Simulation summary

With TASK on r2SCAN geometries, we obtain for Sb-substituted InGaZnO4 (R3m, 11.1% of the In sublattice, 1.4×10²¹ cm⁻³) (layered Ga/Zn ordering, periodically repeated neutral impurities, r2SCAN lattice of the pure host crystal, spin-orbit coupling not included) (remark: not checked against measurements; the conduction band edge is ill-defined) a conduction band edge shift ΔE_c on doping (lowest split level) of -1.222 eV, a spectral weight of the lowest sublevel of the split CBM of 39 %, a doping-induced shift of the second-lowest level of the split conduction band edge of 0.574 eV and a spectral weight of the second-lowest level of the split conduction band edge of 60 %.
With ωB97M-V//ωB97X-D3(BJ), we obtain for the gas-phase ion-pair formation e⁻ + BH2(NMe2) → BH(NMe2)⁺ + H⁻ + e⁻ (remark: not checked against measurements) a 0 K thermochemical threshold energy of 10.06 eV.
Calculations on an unsupported 6-cation-layer HfO2 (100) slab cleaved from the centrosymmetric orthorhombic Pbcn phase (2 adsorbed H2O per face per 30 Å² surface unit cell, indices based on a 4.9 × 5.7 × 5.2 Å unit cell) with HSE06 on r2SCAN+rVV10 geometries (remark: not checked against measurements) yield an E_form from bulk monoclinic P21/c and free molecular H2O at 0 K of 62.5 meV per cation and a total energy of the corresponding bulk phase relative to the bulk m-phase (P21/c) of 65.5 meV per cation.
Calculations on Ta/1T-ZrS2 monolayer with one upper-face S monovacancy (one Ta atom, no substrate) with r2SCAN+rVV10 (remark: this method missed its lab check; may not be converged) yield an energy of the transition state for crossing the sheet, with the free atom as zero of -3.99 eV, a transition-state energy for passing through the sheet, relative to bulk Ta of 4.32 eV and an energy change from an adatom on the pristine sheet to the transition state for crossing the sheet of 1.80 eV.